Simulation summary

crystal & space group & case & method & surface formation energy [J m⁻²] \\
\hline
orthorhombic HfVSi$_{2}$ & No. 55 & (110) slab & r2SCAN & 1.90 \\
tetragonal W$_{2}$Pt$_{5}$Cu$_{2}$ & No. 139 & (109) slab & r2SCAN & 2.04 \\
YTiSi & P4/nmm & (001) surface & PBEsol & 0.89 \\
tetragonal Ta$_{5}$Ge$_{3}$ & No. 140 & (211) slab & r2SCAN & 2.09 \\